DFT results

We ran AFQMC on the volume (against r2SCAN+rVV10) on dipotassium magnesium dicarbonate (K2Mg(CO3)2) [No. 166] and found that its auxiliary-field quantum Monte Carlo correction to the volume is 1.2 %.
When Ba2SrTeO6 [R-3] is calculated with AFQMC on the volume (against r2SCAN), the auxiliary-field quantum Monte Carlo correction to the volume is -1.0 %.
We ran AFQMC on the volume (against r2SCAN) on GaAlO3 [No. 161] and found that its auxiliary-field quantum Monte Carlo correction to the volume is 0.8 %.
We ran AFQMC on the volume (against r2SCAN) on RbPN2 [No. 227] and found that its auxiliary-field quantum Monte Carlo correction to the volume is -1.2 %.